[optB86b-vdW] CdHg2ZnTe4 (Pmm2): cell volume per atom = 34 Å3/atom
[OFR2] AuSbS2 (P-1, no. 2): cell volume per atom = 26 Å3/atom
[LDA] Al2ScPd2 (C2/m): cell volume per atom = 16 Å3/atom
[r²SCAN] Cd2SnSiP4 (I-4, no. 82), -2.4% (110) biaxial strain: cell volume per atom = 23 Å3/atom
[r²SCAN+rVV10] cobalt phosphoselenide (P213, no. 198): cell volume per atom = 14 Å3/atom
[r²SCAN+SOC] Pt5InAl4 (P4/mmm, no. 123): cell volume per atom = 15 Å3/atom
[r²SCAN+rVV10] Ni3Ge (P63/mmc, no. 194): cell volume per atom = 11 Å3/atom
[HSE] Cd3Hg2Te5 (I-4m2, no. 119): cell volume per atom = 35 Å3/atom
[GFN1-xTB (tight binding)] Al4NAs3 (Amm2), +1% biaxial strain in the (010) plane (remark: doubtful: it relaxed to a cell whose proportions differ from the given one's by over 8%): cell volume per atom = 19 Å3/atom
[r²SCAN] Ba2Ag2Bi2Se5S (Pm, no. 6): cell volume per atom = 29 Å3/atom
[WC] HgZn3S2Te2 (P3m1, no. 156): cell volume per atom = 25 Å3/atom
[r²SCAN50] Cd2Zn3S2Se3 (R3m, no. 160): cell volume per atom = 24 Å3/atom